CaMgS2 [P4/mmm] was studied in DSH, where its calculated VBM–CBM gap equals 3.56 eV.
Within rVV10, B3CW6 [Amm2] is found to have an E_f of 0.01 eV atom⁻¹.
Within vdW-DF, AgCuNb [P63/mmc] is found to have a mean atomic volume of 16.3 Å³/atom.
As measured, CaCO3 (phase not stated) has a formation enthalpy of -1207.1 kJ/mol (298 K, polymorph not named, listed separately from calcite). Within DFT-r2SCAN, CaCO3 [C2/m] is found to have an E_f of -2.40 eV atom⁻¹.